Simulation summary

monoclinic CuNiZr$_{2}$ [P2$_{1}$/m] by r2SCAN => formation enthalpy -0.30 eV per atom
Hf3Zr2S5Se5 [Cm] by LDA (remark: doubtful: it includes the strain energy of another functional's geometry) => formation enthalpy -1.59 eV per atom
rhombohedral Ga$_{4}$V$_{8}$BC$_{3}$ [R3m] by SevenNet-l3i5 (machine-learned potential) => formation enthalpy -0.47 eV per atom
monoclinic CoZrHfSi$_{2}$ [C2/m] by PBEsol => formation enthalpy -0.96 eV per atom
tetragonal Ir$_{4}$Ru [I4/m] by MACE-MPA-0 (machine-learned potential) => formation enthalpy -0.02 eV per atom
tetragonal TcCsO$_{4}$ by LDA (remark: doubtful: it relaxed to a cell whose proportions differ from the given one's by over 8%) => formation enthalpy -2.05 eV per atom
InGa3S4 [Cm] by MACE-MPA-0+D3(BJ) (machine-learned potential) => formation enthalpy -0.68 eV per atom
rhombohedral Ni$_{6}$Ti$_{7}$ [R-3m] by HSE06 (remark: doubtful: it includes the strain energy of another functional's geometry) => formation enthalpy -0.27 eV per atom
Ga₂AlInAs₂Sb₂ [C2/m] by r2SCAN => formation enthalpy -0.13 eV per atom
In2Al5P3Sb4 [R3m] by LDA => formation enthalpy -0.23 eV per atom
trigonal Co$_{5}$Rh$_{3}$Ru$_{2}$ [P3m1] by optB86b-vdW (remark: doubtful: it includes the strain energy of another functional's geometry) => formation enthalpy 0.09 eV per atom
hexagonal YSeF [P6$_{3}$/mmc] by LDA (remark: doubtful: it includes the strain energy of another functional's geometry) => formation enthalpy -3.03 eV per atom